DFT results

Formula	Space group	Method	Interband imaginary permittivity ε″ at 0.5 eV	Interband imaginary permittivity ε″ at 0.75 eV	Interband imaginary permittivity ε″ at 1 eV	Interband imaginary permittivity ε″ at 1.25 eV	Interband imaginary permittivity ε″ at 1.5 eV	Interband imaginary permittivity ε″ at 2 eV
Pd₆Ag₅Al	No. 65	r2SCAN meta-GGA	32	30	30	28	24	16